CrNi3Pt(100) (C2/m), 12.7-Å-thick slab by r2SCAN+rVV10 -> surface energy 2.61 J/m²
ScGe2 (scandium digermanide) (Cmcm), (001) facet, 5.7-Å-thick slab by PBEsol -> surface energy 1.44 J/m²
Au2Bi2Ge(010) (P-1), 12.0-Å-thick slab by MACE-MPA-0 (machine-learned potential) -> surface energy 0.38 J/m²
Heusler CuRh2Sn(110), 4.3-Å-thick slab by HSE06 (remark: doubtful: it includes the strain energy of another functional's geometry) -> surface energy 1.79 J/m²